First-principles data

| Crystal | Symmetry | Case | Functional | Remark | Result |
|---|---|---|---|---|---|
| amorphous In-Ga-Zn oxide (In:Ga:Zn = 2:1:2) | - | Zn atom (neighbours O at 1.98, 2.02 and 2.08 Å; H at 1.59 Å; nearest metal Ga at 2.78 Å; 1.59 Å from the defect) at an O vacancy holding two H (charge 0; as two H on metals; the missing O was bonded to 2 In, 1 Ga and 1 Zn; nearest metals Zn at 1.9 Å, In at 2.2 Å, Ga at 2.3 Å, In at 2.6 Å and Zn at 3.1 Å) | r2SCAN ΔSCF | not checked against measurements; a learned potential made the glass; includes a lasting rearrangement of the glass | EB(Zn 2p) − ⟨EB(Zn 2p, defect-free film)⟩ 0.71 eV |
| cubic aluminum phosphide | - | point defect Sn_P, 1×10²⁰ cm⁻³ of defects in the -1 charge state, neglecting phonon-carrier scattering | PBEsol (partly with r2SCAN force constants) + T-matrix and Boltzmann transport | the same calculation in r2SCAN missed its lab check on dopants that give free carriers; the defect's scattering is probably a little low | average phonon-defect scattering rate at 1 THz due to force-constant changes only 0.075 ns⁻¹; average phonon-defect scattering rate at 1.5 THz due to force-constant changes only 0.46 ns⁻¹; average phonon-defect scattering rate at 2 THz due to force-constant changes only 2.1 ns⁻¹; average phonon-defect scattering rate at 3 THz due to force-constant changes only 71 ns⁻¹; average phonon-defect scattering rate at 4 THz due to force-constant changes only 100 ns⁻¹; average phonon-defect scattering rate at 6 THz due to force-constant changes only 63 ns⁻¹ |
| a-SiO₂ with 4.1 surface OH sites per nm² | - | band of the rock of CH3 bonded to C (mixed with the C-C stretch of CH2 bonded to C and Si; the lower in wavenumber of 2 such; one mode per cell) at the reacting site after the step O-H* + Si(nPr)Cl3 → O-Si(nPr)Cl2* + HCl, supercell cross-section 1.5 nm² | PBEsol | not checked against measurements; one small patch, and a learned potential made the glass; the product may have lower forms; rough, from few k-points | IR band intensity per simulation cell (sum over both field directions parallel to the surface) 10 km/mol |
| rutile TiO₂ supercell (8 formula units) containing 1 oxygen vacancy and 1 Mg substituting for Ti | - | lowest-energy arrangement considered, 0% biaxial epitaxial strain, (110) film, space group Cm, No. 8 | r2SCAN+rVV10 | not checked against measurements; for one orientation of the dopants | O-projected weight of the valence band edge 0.97; normalised weight w_Ti at the conduction band edge 0.94; normalised weight w_O at the conduction band edge 0.06 |
| antipolar ZrO₂ (orthorhombic, Pbca, No. 61) with cation-site occupancies of 3.12% La and 3.12% Y and a compensating O-site vacancy fraction of 1.56% | - | stress-free, Zr₃₀LaYO₆₃ SQS supercell, one configuration | r2SCAN+rVV10 | not checked against measurements | energy relative to the polar o-phase (Pca2_1) -12.1 meV per formula unit |
| a-InGaZnO (In:Ga:Zn = 3:2:1) | - | In atom (neighbours O at 2.13, 2.17, 2.23, 2.25, 2.27 and 2.29 Å; nearest metal Ga at 3.16 Å; 5.07 Å from the defect) at an O vacancy (charge +1; the missing O was bonded to 1 In, 2 Ga and 1 Zn; nearest metals In at 2.0 Å, Ga at 2.0 Å, Zn at 2.5 Å, Ga at 2.5 Å and Ga at 3.5 Å) | HSE06 on r2SCAN geometries | a learned potential made the glass; this form is never the stable one in HSE06 | l = 0 component of the spin population in the atom's PAW augmentation sphere 0.001 electrons; np↑ − np↓ within the atomic PAW sphere 0.000 electrons; d component of the site-projected spin magnetisation (PAW sphere) 0.000 electrons |
| reaction SiC* → C* + Si* on Si-terminated CoSi2(111) | - | - | optB88-vdW//rev-vdW-DF2 | the same calculation in rev-vdW-DF2 missed its lab check | Ea from the adsorbed reactant 0.98 eV |
| a-TiO₂ slab with 4.1 surface OH per nm² | - | reaction O-H* + TiCl4 → O-TiCl3* + HCl at a full inhibitor layer of butanethiol (bound by BuSH + OH* → C4H9S* + H2O; 2.7 per nm²), less one molecule per cell,, simulation cell cross-section 1.46 nm² | HSE06-D3(BJ)//r2SCAN+rVV10 | not checked against measurements; one patch of a glass that a learned potential made | reaction energy from the separated reactants to the adsorbed products -0.87 eV; overall energy change of reaction from isolated reactants to isolated products -0.73 eV |
| dinickel silicide | Pnma | point defect F_Si | RPBE + defect scattering theory | not checked against measurements | Tr(Δρ0)/(3c) (c → 0) 28.8 μΩ cm per at.% |
| V2AlC MAX phase | P63/mmc | (11-20) top surface, current along [1-100], single crystal with fully diffuse surfaces | r2SCAN + a Boltzmann size-effect model | not checked against measurements; its bulk resistivity comes from a calculation that missed its lab check | resistivity of a 5 nm wide square wire at 295 K 28.1 uOhm cm; resistivity of a 10 nm wide square wire at 295 K 21.0 uOhm cm; resistivity of a 20 nm wide square wire at 295 K 17.3 uOhm cm |
| a-Al₂O₃ slab with 7.2 surface OH per nm² | - | reaction O-H* + Mo(NtBu)2(NMe2)2 → O-Mo(NtBu)2(NMe2)* + HNMe2 (Mo(NtBu)2(NMe2)2 = bis(tert-butylimido)bis(dimethylamido)molybdenum) at a full inhibitor layer of butylphosphonic acid (bound by BuPO3H2 + OH* → PC4H10O3* + H2O; 5.4 per nm²), less one molecule per cell,, simulation cell cross-section 1.11 nm² | HSE06-D3(BJ)//r2SCAN+rVV10 | not checked against measurements; crowded by its periodic images; from a constrained structure, not a true saddle; one patch of a glass that a learned potential made; the reference layer relaxed to a lower form; the slab has a lower form | activation barrier relative to the adsorbed state 8.85 eV |
| niobium carbide(110) | Fm3̄m | bulk cleaved between layers separated by 1.58 Å, 15.8 Å slab with Nb and C in each outermost layer, after relaxation in the 1×1 cell, Nb lying 0.17 Å inward of the outermost atom | r2SCAN | may depend on the slab's thickness; r2SCAN probably overstates the clean faces' magnetism | atomic displacement along the outward surface normal from the bulk-truncated position -0.18 Å; in-plane displacement from the bulk position 0.00 Å; Bader charge 1.52 e; minimum Nb-C distance 2.084 Å |